DFT results

BaPbSr2Hf4O12 [P4/mmm, #123] | PBE (remark: doubtful: the cell and its end members may not have kept one structure) | BaSrHf2O6–PbSrHf2O6 mixing energy (P4/mmm endmembers as reference) -0.390 meV atom⁻¹